| formula | space group | case | theory | result | experimental value |
|---|---|---|---|---|---|
| tetragonal Ti4PdHg | P4/mmm, #123 | - | DFT-PBEsol | formation energy per atom -0.31 eV/atom | - |
| triclinic AgGaTe2 | P1, #1 | - | DFT-PBEsol | ρ 6.107 g/cm^3; mean distance to the closest neighbouring atom 2.638 angstrom; length of lattice vector a 4.228 angstrom; cell length b 7.707 angstrom; unit-cell parameter c 7.996 angstrom; average nearest-neighbor distance around Ag (CN = 4) 2.764 angstrom | AgGaTe2 (chalcopyrite, I-42d): density = 6.05 g/cm³ (X-ray) |
| trigonal Al3PAs2 | P3m1, #156 | biaxially strained by +1.6% in the (0001) plane | DFT (LDA) | cell volume per atom 22.1 Å^3/atom | - |
| triclinic ordered BaAs0.25P2.75 | P1, #1 | - | DFT-HSE06 | theoretical direct gap E_g,dir 2.194 eV | - |
| cubic W6SiAs | Pm-3, #200 | - | DFT-PBEsol | formation energy per atom 0.11 eV/atom | - |
| trigonal LiOsF6 | P312, #149 | - | DFT-r2SCAN | total magnetic moment per atom 0.38 μB/atom | - |
| tetragonal AuBiF4 | I41/amd, #141 | - | AK13 | direction-averaged optical dielectric constant 3.192; zero-frequency electronic refractive index (directional average) 1.786; birefringence n_∥ − n_⊥ relative to the optic axis 0.003 | - |
| triclinic SbP3O4F4 | P1, #1 | - | rVV10 | G_VRH 7.70 GPa; Young's modulus E in the Hill approximation 20.19 GPa; Poisson's ratio (Hill) 0.311 | - |
| monoclinic BaBi | C2/m, #12 | - | DFT-PBEsol | mean density of states in a window of roughly ±0.2 eV centred on E_F 0.343 states/eV per atom; Fermi-surface average of v_F 3.322 10⁵ m/s; G_VRH 12.80 GPa; Young's modulus E in the Hill approximation 33.36 GPa; Poisson's ratio (Hill) 0.303; polycrystalline longitudinal sound velocity 2.520 km/s | - |
| rock-salt BaO | Fm-3m, #225 | +4.5% [001]/[110] shear strain | DFT-PBEsol | total energy per atom referenced to zero strain 4.470 meV atom⁻¹; shear stress τ 1.543 GPa | - |
| scheelite ZrGeO4 | - | - | LAK | theoretical band gap 4.86 eV | - |
| monoclinic BaCuAuF6 | C2, #5 | - | DFT-HSE06 | lowest zone-center optical phonon frequency (negative if imaginary) 52.76 1/cm | - |